Calculated properties

Compound	Symmetry	System	Theory	Transverse strain (perpendicular to the load and to [010], at 1% tensile strain) [%]	Transverse strain (perpendicular to the load and to [010], at 2.5% tensile strain) [%]	Transverse strain (perpendicular to the load and to [010], at 5% tensile strain) [%]	Transverse strain (perpendicular to the load and to [010], at 7.5% tensile strain) [%]	Transverse strain (perpendicular to the load and to [010], at 10% tensile strain) [%]	Transverse strain (perpendicular to the load and to [010], at 11.2% tensile strain) [%]
molybdenum	Im-3m	ordered Au-for-Mo substitution (1 per 16 Mo sites), neutral Mo15Au supercell, space group Pm-3m, uniaxial tension along [100], transverse stresses relaxed	r²SCAN	-0.3	-0.8	-1.5	-2.2	-3.0	-3.4